Simulation summary

Task: estimate the PBEsol result for hexagonal Al3Ir (space group P63/mmc) (Na3As structure, under uniaxial tensile stress along [2-1-10]) (remark: past the first instability in r2SCAN).
Answer: true stress at 5% tensile strain 6.59 GPa, true stress at 7.5% tensile strain 10.6 GPa, true stress at 10% tensile strain 14.1 GPa, true stress at 12.5% tensile strain 17.1 GPa, true stress at 15% tensile strain 19.2 GPa and true stress at 17.5% tensile strain 20.3 GPa

Q: What does rev-vdW-DF2 give for orthorhombic phosphorus (space group Cmce) (A17 type, a < c < b, [010] tensile loading with all other stress components relaxed) (remark: past the first instability in r2SCAN+rVV10)?
A: The true stress at 17.5% tensile strain is 2.31 GPa.

Task: estimate the PBEsol result for cubic scandium trialuminide (space group Pm-3m) (ordered fcc (L1_2), tensile axis ∥ [211], σij = 0 except for the axial component) (remark: past the first instability in r2SCAN).
Answer: true stress at 17.5% tensile strain 13.9 GPa, true stress at 20% tensile strain 14.6 GPa, true stress at 22.5% tensile strain 14.9 GPa, true stress at 25% tensile strain 14.9 GPa and true stress at 27.5% tensile strain 14.3 GPa

Task: estimate the r2SCAN result for tetragonal silicon dioxide (space group P41212) (low cristobalite, [100] uniaxial tensile loading, transverse and shear stresses relaxed).
Answer: true stress at 17.5% tensile strain 20.1 GPa, true stress at 20% tensile strain 24.2 GPa, true stress at 22.5% tensile strain 28.4 GPa, true stress at 25% tensile strain 32.5 GPa, true stress at 27.5% tensile strain 36.6 GPa and true stress at 30% tensile strain 40.6 GPa

Task: estimate the r2SCAN result for an ordered alloy with Cr on 1 of 16 W sites in W (space group Im-3m) (neutral W15Cr cell of symmetry Pm-3m, in tension along [100], other stresses relaxed) (remark: run without spin, though a magnetic state lies lower at the highest stress).
Answer: true stress at 15% tensile strain 31.5 GPa, true stress at 17.5% tensile strain 31.1 GPa and true stress at 20% tensile strain 28.5 GPa

Task: estimate the RPBE result for an ordered alloy with Mn on 1 of 16 Mo sites in molybdenum (space group Im-3m) (charge-neutral Mo15Mn cell with Pm-3m symmetry, uniaxial tensile loading along [100], all other stress components relaxed to zero).
Answer: true stress at 12.5% tensile strain 24.3 GPa and true stress at 15% tensile strain 23.4 GPa

Task: estimate the r2SCAN result for cubic trinickel silicide (space group Pm-3m) (ordered fcc (L1_2), tensile axis ∥ [100], σij = 0 except for the axial component) (remark: run without spin, though a magnetic state lies lower at the highest stress; past the first instability in r2SCAN).
Answer: true stress at 5% tensile strain 12.2 GPa, true stress at 7.5% tensile strain 18.0 GPa, true stress at 10% tensile strain 23.9 GPa, true stress at 12.5% tensile strain 28.9 GPa, true stress at 15% tensile strain 33.0 GPa and true stress at 17.5% tensile strain 36.8 GPa

Task: estimate the r2SCAN result for an ordered alloy with Bi on 1 of 8 As sites in gallium(III) arsenide (space group F-43m) (charge-neutral Ga8As7Bi cell with F-43m symmetry, under [111] uniaxial tensile stress, remaining stresses zero).
Answer: true stress at 15% tensile strain 11.4 GPa, true stress at 16.2% tensile strain 11.3 GPa and true stress at 17.5% tensile strain 10.3 GPa

Q: What does PBEsol give for an ordered alloy with In on 1 of 16 Ru sites in ruthenium metal (space group P63/mmc) (charge-neutral Ru15In cell with P-6m2 symmetry, under [0001] uniaxial tensile stress, remaining stresses zero)?
A: The true stress at 1% tensile strain is 4.77 GPa, the true stress at 2.5% tensile strain is 11.4 GPa, the true stress at 5% tensile strain is 20.9 GPa, the true stress at 7.5% tensile strain is 28.0 GPa, the true stress at 10% tensile strain is 31.6 GPa and the true stress at 12.5% tensile strain is 32.7 GPa.

Task: estimate the PBEsol result for AlAs (space group F-43m) (under a constant hydrostatic pressure of 8 GPa, in tension along [100], other stresses relaxed, stress and strain counted from the hydrostatic state) (remark: past the first instability in r2SCAN).
Answer: true stress at 22.5% tensile strain 23.1 GPa, true stress at 25% tensile strain 24.9 GPa, true stress at 27.5% tensile strain 25.5 GPa, true stress at 28.7% tensile strain 25.4 GPa and true stress at 30% tensile strain 24.6 GPa

Q: What does RPBE give for cubic cobalt (space group Fm-3m) (under uniaxial tension along [100], all other stress components relaxed) (remark: past the first instability in PBEsol)?
A: The true stress at 30% tensile strain is 32.0 GPa, the true stress at 32.5% tensile strain is 32.1 GPa, the true stress at 35% tensile strain is 32.3 GPa, the true stress at 37.5% tensile strain is 32.6 GPa, the true stress at 40% tensile strain is 32.6 GPa and the true stress at 42.5% tensile strain is 32.5 GPa.

Task: estimate the r2SCAN result for hexagonal boron nitride (space group P63mc) (wurtzite-type, stretched along [10-10] with transverse and shear stresses relaxed to zero).
Answer: true stress at 1% tensile strain 9.27 GPa, true stress at 2.5% tensile strain 22.3 GPa, true stress at 5% tensile strain 41.2 GPa, true stress at 7.5% tensile strain 56.3 GPa, true stress at 8.8% tensile strain 61.4 GPa and true stress at 10% tensile strain 65.8 GPa

Q: What does r2SCAN give for cubic gallium antimonide (space group F-43m) (under uniaxial tension along [211], all other stress components relaxed)?
A: The true stress at 15% tensile strain is 9.39 GPa, the true stress at 17.5% tensile strain is 9.88 GPa, the true stress at 19.1% tensile strain is 9.99 GPa, the true stress at 20% tensile strain is 9.88 GPa, the true stress at 21.2% tensile strain is 9.77 GPa and the true stress at 22.5% tensile strain is 9.27 GPa.

Task: estimate the PBEsol result for cubic titanium mononitride (space group Fm-3m) (under uniaxial tension along [221], all other stress components relaxed) (remark: past the first instability in r2SCAN).
Answer: true stress at 12.5% tensile strain 45.2 GPa

Q: What does PBEsol give for tetragonal pentatungsten trisilicide (space group I4/mcm) (W5Si3 structure, under uniaxial tensile stress along [001]) (remark: past the first instability in r2SCAN)?
A: The true stress at 37.5% tensile strain is 33.7 GPa, the true stress at 40% tensile strain is 33.7 GPa, the true stress at 42.5% tensile strain is 33.2 GPa and the true stress at 45% tensile strain is 32.2 GPa.

Q: What does PBEsol give for hexagonal palladium silicide (space group P-62m) (Fe2P structure, under uniaxial tensile stress along [10-10])?
A: The true stress at 1% tensile strain is 1.15 GPa and the true stress at 2.5% tensile strain is 2.83 GPa.

Task: estimate the r2SCAN result for hexagonal zinc(II) sulfide (space group P63mc) (wurtzite-type, stretched along [10-10] with transverse and shear stresses relaxed to zero).
Answer: true stress at 1% tensile strain 0.96 GPa, true stress at 2.5% tensile strain 2.42 GPa, true stress at 5% tensile strain 4.76 GPa, true stress at 7.5% tensile strain 7.04 GPa, true stress at 10% tensile strain 9.10 GPa and true stress at 12.5% tensile strain 10.9 GPa

Task: estimate the PBEsol result for cubic cadmium telluride (space group F-43m) (uniaxial deformation normal to the (100) planes, Poisson effect suppressed) (remark: past the first instability in r2SCAN).
Answer: true stress at 45% tensile strain 11.5 GPa, true stress at 48% tensile strain 11.6 GPa, true stress at 51% tensile strain 11.5 GPa, true stress at 54% tensile strain 11.4 GPa and true stress at 57% tensile strain 11.2 GPa

Task: estimate the r2SCAN result for ZrN (space group Fm-3m) (under a constant hydrostatic pressure of 8 GPa, in tension along [111], other stresses relaxed, stress and strain counted from the hydrostatic state).
Answer: true stress at 15% tensile strain 50.9 GPa, true stress at 17.5% tensile strain 58.9 GPa and true stress at 20% tensile strain 66.3 GPa

Task: estimate the r2SCAN result for cubic cadmium(II) sulfide (space group F-43m) (under uniaxial tension along [100], all other stress components relaxed) (remark: past the first instability in r2SCAN).
Answer: true stress at 40% tensile strain 21.5 GPa, true stress at 42.5% tensile strain 22.5 GPa, true stress at 45% tensile strain 23.4 GPa, true stress at 47.5% tensile strain 23.9 GPa, true stress at 50% tensile strain 24.3 GPa and true stress at 52.5% tensile strain 24.3 GPa